First-principles data

thermal ALD of Ni2Si on Ni-terminated δ-Ni2Si(100) (axes b < a < c) from Ni(CO)4, then SiH2I2, doses: 10 Pa for 2 s then 100 Pa for 10 s, with 5 s purges by a mean-field microkinetic model on RPBE//rev-vdW-DF2 (worse than guessing on published processes) (remark: this model missed its lab check; growth from the precursor alone may be false; the model has no sink for the precursor's carbon, so any that stays limits growth; some by-products' volatility is assumed; saturation is unsure, as dense layers rebuild the surface; unlimited, CVD-like growth from an endless supply of gas, off the film's composition, with solid C favoured) → net growth per cycle of nickel at a deposition temperature of 400 °C 140000 atoms/nm², net growth per cycle of silicon at a deposition temperature of 400 °C 1500 atoms/nm²
thermal ALD process for NiSi with Ni(CO)4 as the first precursor and SiH3N(CH3)2 as the second reactant on Ni- and Si-co-terminated NiSi(111), doses: 10 Pa for 2 s then 100 Pa for 10 s, with 5 s purges by a mean-field microkinetic model on RPBE//rev-vdW-DF2 (worse than guessing on published processes) (remark: this model missed its lab check; growth from the precursor alone may be false; the model has no sink for the precursor's carbon, so any that stays limits growth; saturation is unsure, as dense layers rebuild the surface; no growth of NiSi, with solid SiC favoured; that may be false, as this functional puts deposition too far uphill; not yet steady) → net growth per cycle of nickel at a deposition temperature of 100 °C 0.00 atoms/nm², net growth per cycle of silicon at a deposition temperature of 100 °C 0.00 atoms/nm²